crystal  symmetry  system  theory  remark  result
amorphous Ga-Zn-O with Ga:Zn = 1:5  -  Ga atom (bonded to 4 O at 1.82 to 1.90 Å), quenched sample no. 5, free of defects  LAK on r2SCAN geometries  such values missed their lab check; a learned potential made the glass  quadrupole coupling C_Q of ⁷¹Ga 12.1 MHz
P63mc ZnO containing 2.6×10²¹ cm⁻³ of As_Zn substitutional defects (6.25% of Zn sites)  -  periodic array of neutral dopants, undoped r2SCAN lattice, site symmetry m, no SOC  LAK on r2SCAN geometries  the same calculation in HSE06 missed its lab check  computed change in the band gap on doping (between the host-like band edges) 0.494 eV
bare Mo(110) surface  -  band of the antisymmetric Si-C stretch of CH3 bonded to Mo and Si (one mode per cell) at the reacting site after the step SiHMe3 → SiMe3* + H*, A_cell = 1.1 nm²  rev-vdW-DF2  not checked against measurements; the product may have lower forms  infrared intensity (per cell, field normal to the surface) 0.0 km/mol
4H-SiC  -  C–P complex (CSi–PSi), lowest formation energy configuration for each q  r2SCAN meta-GGA  not checked against measurements  transition level above valence band (+1/-1) 2.50 eV; pressure coefficient of the transition level's height above the valence band (+1/-1) 17 meV/GPa; pressure coefficient of the transition level's depth below the conduction band (+1/-1) -15 meV/GPa
oxidation of the Ge–Si bond in SiGe (modeled by the cluster GeH3-SiH3) by H2O2 combined with HCl in aqueous solution  -  concerted oxidation pathway, 3 extra explicit waters, 1 mol L⁻¹ pre-associated etchant  PBE0-D3(BJ)/SMD//B3LYP-D4  this method missed its lab check; another saddle is lower in this method; ωB97M-V's barriers for Ge and SiGe are far above those from measured etch rates  Gibbs energy barrier at 25 °C (largest rise from the reactants or any minimum reached first) 130.2 kJ/mol; log10 of the Eyring rate per bond in s⁻¹ (25 °C, 1 mol/L of preassociated etchant) -10.0
B1-phase GaN with Mg occupying 25% and Ge occupying 25% of cation sites  -  zero external stress, random alloy modelled by one Ga24Mg12Ge12N48 SQS  DFT (PBEsol)  not checked against measurements  lattice constant a 4.237 Å
transition state for P penetration into the Al-terminated RuAl(100) surface  -  1.4 P atoms/nm², between the most stable surface site and the most stable site 2.15–4.3 Å below the surface  rev-vdW-DF2  the saddle leads to a state with a displaced host atom  vibrational frequency of P in the fixed host (lower of two modes across the path) 442 cm⁻¹; vibrational frequency of P in the fixed host (higher of two modes across the path) 501 cm⁻¹
amorphous 1:1:4 indium-gallium-zinc oxide  -  H atom (of a hydroxyl; nearest O at 1.025 and 1.54 Å; its O has Zn at 2.01 Å (which has 4 O), Zn at 2.06 Å (3 O), Zn at 2.08 Å (5 O)) at interstitial H (charge -1; as a hydroxyl; nearest metals Zn at 2.3 Å, Zn at 2.5 Å, Zn at 2.5 Å, Zn at 2.6 Å and Zn at 2.9 Å)  LAK on r2SCAN geometries  such values missed their lab check, which had only other elements; a learned potential made the glass; metals trap two of the electrons, and in HSE06 such forms are almost never as stable as charge +1; includes a lasting rearrangement of the glass  quadrupole coupling C_Q of ²H 0.138 MHz; field-gradient asymmetry η 0.04
HfZrO4  Pc  F on O's site next to La on Hf's site, polar orthorhombic phase, Hf and Zr in alternate (001) planes, charge +1, spin 1/2, on the O site with 1 Hf and 2 Zr at a mean 2.11 Å, about C1 symmetry, nucleus: Zr with 7 O at 2.01 to 2.35 Å, 2.11 Å from the atom with the most spin  HSE06 hybrid DFT  a lower, rearranged state exists  quadrupole coupling eQVzz/h of ⁹¹Zr -16.2 MHz; field-gradient asymmetry η 0.77; net spin on the atom (in its Voronoi cell) -0.012 electrons; net s spin on the atom (in its PAW sphere) -0.003 electrons; net d spin on the atom (in its PAW sphere) -0.009 electrons
In_Si defect 1.6 Å beneath the Ni/Si-terminated (010) surface of NiSi  -  axis convention b < a < c  RPBE on rescaled rev-vdW-DF2 geometries  the same calculation in rev-vdW-DF2 missed its lab check on pure metals; metastable, as a structure with a displaced host atom lies lower  substitution energy (In taken from gaseous InH3 minus 3/2 H2, Si returned to solid Si) -0.21 eV; segregation energy (from the like site 5.0 Å deep, negative if this site is favored) 0.03 eV
gas-phase proton-transfer reaction Mo(NH2)Cl4 + NH3 → Mo(NH2)2Cl3 + HCl  -  -  PBE0-D3(BJ)//ωB97X-D3(BJ)  the same calculation in ωB97M-V missed its lab check on activation energies  activation enthalpy at 298 K (from separated reactants, doublet path) 20.8 kJ/mol
hexagonal TaB2  P6/mmm  Re hopping between interstitial positions  r2SCAN meta-GGA  -  magnetic moment of Re (in the lowest state) 0 μB; relaxation volume (in the lowest state) 27.7 Å³; shortest Re-B distance (in the lowest state) 1.99 Å
V_O defect in the vicinity of the interface between HfO2/SiO2 and Si0.5Ge0.5(001) coherently strained to Si  -  0.3 Å into the Si0.5Ge0.5 from interface 1, the upper (001) face of Si0.5Ge0.5 against SiO2, total charge +1, reaction: Si-H-Si → Si-Si + H on a nearby anion  HISS + transition-state theory with a kT/h prefactor  one path at one site in one model; the products have a lower arrangement; not checked against measurements  log10 of the zero-point-corrected reverse rate per second (at 125 °C) -4.6; log10 of the zero-point-corrected reverse rate per second (at 400 °C) 2.8
zinc-blende CdTe  F-43m  B on Cd's site  r2SCAN+rVV10  -  Bader charge of the B atom (defect charge +1) 0.13 e
a 2-atom Nb cluster on graphene  -  lowest form found, unreacted with the surface  r2SCAN+rVV10  this method missed its lab check  binding energy per atom against isolated adatoms (positive if bound) 1.23 eV; energy to detach one atom as an isolated adatom 2.47 eV; energy per atom relative to the bulk metal 4.22 eV; binding energy per atom against free atoms (positive if bound) 2.54 eV
low quartz (SiO2)  -  Ir incorporated on the Si sublattice (IrSi), charge -2, spin 1/2, about C1 symmetry, nucleus: Ir with 4 O at 1.98 to 2.05 Å, part of the defect and with the most spin  r2SCAN on HSE06 geometries  -  net spin on the atom (in its Voronoi cell) 0.777 electrons
Si dangling bond (backed by three Si) with added F near the interface of HfO2/SiO2 on Si(001)  -  0.6 Å inside the Si from interface 1, where its top (001) surface meets SiO2  HSE06 hybrid DFT  one site in one model; the site was built around H, so may be tight; a lower structure may be missing; not checked against measurements  binding energy (positive if bound) relative to a free F atom (charge 0 before and after) 5.66 eV; binding energy (positive if bound) relative to a free F atom (Fermi level at the VBM of Si) 5.66 eV; binding energy (positive if bound) relative to a free F atom (Fermi level at mid-gap of Si) 5.66 eV; binding energy (positive if bound) relative to a free F atom (Fermi level at the CBM of Si) 5.35 eV
cubic SrTiO3 (Pm-3m) with Sb/(Sb+Ti) = 12.5% (2.1×10²¹ cm⁻³)  -  neutral dopants in a periodic supercell, undoped r2SCAN lattice parameters, without SOC  LAK on r2SCAN geometries  not checked against measurements; forms that distort the whole host were lower  Fermi level above the conduction band edge (undoped host with as many electrons in jellium) 0.221 eV
2×1-reconstructed Ge(001), otherwise H-terminated  -  reaction SbH3(g) → SbH2* + H* (dissociative adsorption; SbH2 goes to the Sn atom and H to the Ge atom) at the two atoms of one dimer (bare Ge and bare Sn), lateral cell area of 2.56 nm²  transition-state theory on rev-vdW-DF2//r2SCAN+rVV10  r2SCAN+rVV10 missed its lab check on barriers; one fragment hasn't reached its own site  log10 of the rate of crossing the barrier in s⁻¹ (from the gas at 1 Torr, per free site, 300 °C) 3.6; log10 of the rate of crossing the barrier in s⁻¹ (from the gas at 1 Torr, per free site, 400 °C) 3.4; log10 of the rate of crossing the barrier in s⁻¹ (from the gas at 1 Torr, per free site, 500 °C) 3.3; log10 of the rate constant of crossing the barrier in s⁻¹ (from the adsorbed state, 300 °C) 8.9; log10 of the rate constant of crossing the barrier in s⁻¹ (from the adsorbed state, 400 °C) 9.4; log10 of the rate constant of crossing the barrier in s⁻¹ (from the adsorbed state, 500 °C) 9.8
fluorinated α-Al2O3(0001), with 15.3 bridging F per nm²  -  band of the antisymmetric Al-F stretch of F bonded to two Al (mixed with the Al-F stretch of F bonded to two Al; the higher in wavenumber of 2 such; 2 modes per cell), A_cell = 1.4 nm²  rev-vdW-DF2  -  mean length of the stretching bonds 1.830 Å
addition channel of the gas-phase OsO4 + H2S reaction leading to OsO3(OH)(SH)  -  -  transition-state theory with Eckart tunneling on CCSD(T)//ωB97X-D3(BJ)  not checked against measurements; may be far slower at low pressure; its basis overbinds saddles with such heavy atoms, so the barrier is probably too low  log10 of the rate constant in cm³ molecule⁻¹ s⁻¹ (100 °C, high-pressure limit) -28.5; log10 of the rate constant in cm³ molecule⁻¹ s⁻¹ (200 °C, high-pressure limit) -25.3; log10 of the rate constant in cm³ molecule⁻¹ s⁻¹ (300 °C, high-pressure limit) -23.1; log10 of the rate constant in cm³ molecule⁻¹ s⁻¹ (400 °C, high-pressure limit) -21.5
the aqueous half-reaction [GeF2(OH)4]²⁻ + 2 H⁺ + 2 e⁻ ⇌ [GeOF2]²⁻ + 3 H2O  -  -  ωB97M-V/SMD//B3LYP-D4 with 12 explicit outer waters plus a DLPNO-CCSD(T) correction found without them  the method's mean absolute error on like measurements is 0.08 V  standard reduction potential vs SHE -0.22 V
rutile TiO2  P4_2/mnm  Ru incorporated on the Ti sublattice (RuTi), charge +3, spin 1/2, about Cs symmetry, nucleus: Ti with 6 O at 1.84 to 2.11 Å, 3.09 Å from the atom with the most spin, mean of 2 alike  DD-PBE0 on HSE06 geometries  not checked against measurements  quadrupole coupling eQVzz/h of ⁴⁷Ti 14.6 MHz
amorphous 4:1:1 indium-gallium-zinc oxide  -  In atom (with a share of the trapped electrons; neighbours O at 2.08, 2.18, 2.21 and 2.23 Å; nearest metal In at 2.99 Å; 1.88 Å from the defect) at an O vacancy with one H 4.0 Å away (charge -1; as H on metal; the missing O was bonded to 4 In; the metals nearest to the vacant site are In at 1.7 Å, In at 1.9 Å, In at 2.0 Å, Zn at 3.7 Å and Ga at 3.8 Å)  r2SCAN meta-GGA  such values missed their lab check, which had only other elements; a learned potential made the glass; metals trap two of the electrons, and in HSE06 such forms are almost never as stable as charge +1; the sign means little, as η is near 1  quadrupole coupling C_Q of ¹¹⁵In -200 MHz; field-gradient asymmetry η 0.85